DFT results

Crystal & Space group & Theory & Remark & Result \\
\hline
Nb12O29 & C2/m & r²SCANh & the magnetic order is undecided & largest atomic moment 0.14 μB; magnetisation 0.03 T \\
(0001) SnCu$_{2}$Br$_{6}$ surface & R$\bar{3}$ & r²SCAN & - & surface energy 0.04 J/m² \\
CuSrF$_{4}$ & I4/mcm & Boltzmann equation in the hybrid HSE06 & - & share of the lattice thermal conductivity that is tunnelling between modes at 300 K by the Boltzmann equation in HSE06 10.00 %; mean width of the phonons, as a share of their frequency, in HSE06 at 300 K 3.7 % \\
RhLa$_{3}$Se$_{2}$ & C2/m & r²SCAN & - & density 6.58 g/cm³; energy above competing phases 38 meV/atom; cohesive energy 5.45 eV/atom; states at Fermi level 0.64 per eV per atom \\